When the band of the umbrella of CH3 bonded to Al (the higher in wavenumber of 2 such; one mode per cell) at the reacting site before the step AlMe2* → AlMe* + Me* (earlier: AlMe3 monomer dissociates at its bond to Me) on bare a-InGaZnO4 (1.2 nm² supercell) is calculated with r²SCAN+rVV10 (remark: such values missed their lab check in r2SCAN+rVV10; one small patch, and a learned potential made the glass), the harmonic wavenumber is 1211 cm-1 and the harmonic wavenumber ν̃ of the deuterated analogue (D instead of H) is 952 cm-1.
When the band of the skeletal bend at C bonded to three C and Hf (mixed with the C-C stretch of CH3 bonded to C; the higher in wavenumber of 2 such; 2 modes per cell) at the reacting site after the step O-H* + Hf(MeCp)2Me(OMe) → O-Hf(MeCp)Me(OMe)* + MeCpH on α-cristobalite SiO2(101) with 4.9 single silanols per nm² (1.6 nm² cell) is calculated with r²SCAN+rVV10 (remark: such values missed their lab check in r2SCAN+rVV10; the product may have lower forms), the intensity-weighted band centre (harmonic) is 641 cm-1 and the harmonic wavenumber ν̃ of the deuterated analogue (D instead of H) is 575 cm-1.
We ran rev-vdW-DF2 on the band of the bend of CH bonded to two C, Ir and Ru (the 3rd highest in wavenumber of 3 such; 2 modes per cell) at the reacting site after the step Ru(EtCp)2 → C14H17Ru* + H* (Ru(EtCp)2 dissociates at a C-H bond of an ethyl's CH3) on adsorbate-free Ir(111) (1.0 nm² supercell) (remark: such values missed their lab check in r2SCAN+rVV10; the product may have lower forms) and found that its intensity-weighted band centre (harmonic) is 492 cm-1.
When the Ti_Hf-H_i complex in ferroelectric orthorhombic HfO2 (charge +2, C1 symmetry, local vibrational mode: the highest of 3, mainly a stretch of O-H) is calculated with DFT (r2SCAN), the harmonic wavenumber is 3546 cm-1, the harmonic frequency with the defect's H replaced by D is 2579 cm-1 and the harmonic vibrational frequency with ¹⁸O substituted for ¹⁶O at an O site 0.97 Å from the defect H atom is 3535 cm-1.